Simulation summary

Crystal, Space group, System, Functional, Remark, Result
interstitial H in amorphous InGaZnO4, -, mean over O sites bonded to 1 Ga + 3 Zn, DFT (r2SCAN), a learned potential made the glass; not checked against measurements, energy relative to the average O site (charge +1) 0.12 eV
a-SiBCN containing 8 at.% H (Si₂₈B₂₄N₅₄C₈H₁₀ cell), -, "one CO2 molecule, at one cell's bottleneck, centred 2.43 Å from the nearest atom of the undisturbed glass, closest contact O to H 1.92 Å", r2SCAN+rVV10, "not checked against measurements; the glass is a bond-switching model; for the intact gas, which may also react with the glass; the gas reacts beyond the saddle", "barrier to permeation (highest point of the easiest path through the glass, relative to the free gas) 0.48 eV; barrier to diffusion (highest point of the easiest path through the glass, relative to the lowest site) 1.11 eV; zero-point correction to the barrier to permeation 0.01 eV"
pyrrole adsorbed on α-quartz SiO2(0001) with 9.7 geminal silanols per nm², -, "coverage 0.70 per nm², intact", r2SCAN+rVV10, -, "shortest hydrogen bond (N-H···O, from the adsorbate's H to the acceptor) 2.13 Å"
4H-SiC, P63mc, "F on C's site next to a vacancy of Si, 4H polytype, charge +1, spin 1, on the hexagonal site of Si and the quasi-cubic site of C, about Cs symmetry, nucleus: Si with 4 C at 1.83 to 1.90 Å, 1.83 Å from the atom with the most spin, mean of 2 alike, the lower in isotropic coupling's size of 2 such", DD-PBE0 on HSE06 geometries, -, net spin on the atom (in its Voronoi cell) 0.012 electrons
gaseous TeHI, -, name: hydridoiodotellurium, CCSD(T)//ωB97X-D3(BJ), "not checked against measurements; probably a little low, as the bonds to iodine come out too short", vertical electron affinity 0.82 eV; anion vertical detachment energy 2.38 eV
beta-Si₃N₄, P6₃/m, "interstitial tantalum, charge -2, spin 1/2, about C1 symmetry, nucleus: Si with 4 N at 1.73 to 1.76 Å, 3.51 Å from the atom with the most spin", hybrid DFT (HSE06), "a lower, rearranged state exists; the isotropic part lacks core polarization", principal ²⁹Si hyperfine value (smallest in size) -8.50 MHz; principal ²⁹Si hyperfine value (middle in size) -9.02 MHz; principal ²⁹Si hyperfine value (largest in size) -9.66 MHz
cyclo[C(O)CCHCHCHCHCHCH] adsorbed on Cu(111), -, -, rev-vdW-DF2, -, net Bader charge on the adsorbate -0.98 e; work function change on adsorption (one adsorbate per 0.9 nm²) -0.77 eV; highest harmonic wavenumber of the adsorbate 3058 cm-1
"GaN:Mg (layered hexagonal, planarity enforced, Mg = 6.25% of cations, compensating V_N = 2.08% of N sites)", -, "stress-free, one quasi-random Ga45Mg3N47 cell", r2SCAN+rVV10, -, mean Bader charge of Ga 1.69 e; mean Bader charge of Mg 1.70 e; mean Bader charge of N -1.73 e
ion-pair production in the gas phase (e + IrHF₃ → IrHF₂⁺ + F⁻ + e), -, -, CCSD(T)//ωB97X-D3(BJ), not checked against measurements, thermochemical threshold energy at 0 K 9.84 eV
the aqueous cleavage of the Si-O bond of SiF3-OSi(OH)F2 (a cluster model of SiO2) by F⁻, -, "3 further explicit waters, etchant at 1 mol/L, associative path", PBE0-D3(BJ)/SMD//B3LYP-D4, "this method missed its lab check; no saddle was found, so a constrained structure stands in for it", "Gibbs energy of the first transition state relative to the separated reactants (Si-O forms and 2 H transfers, 25 °C) 9.9 kJ/mol"
gas-phase reaction InMe2(NHMe) → InMe2 + NHMe, -, -, a collision-limit estimate on ωB97M-V//PBE0-D3(BJ), not checked against measurements, log10 of an upper bound on the high-pressure rate constant in s⁻¹ (200 °C) -12.9; log10 of an upper bound on the high-pressure rate constant in s⁻¹ (300 °C) -7.3; log10 of an upper bound on the high-pressure rate constant in s⁻¹ (400 °C) -3.4
gas-phase dissociation Ir(acac)(CO)2⁺ → Ir(CO)2⁺ + acac, -, acac: acetylacetonato, ωB97M-V//ωB97X-D3(BJ), not checked against measurements; a ground state's spin is unsure, dissociation energy at 0 K 4.94 eV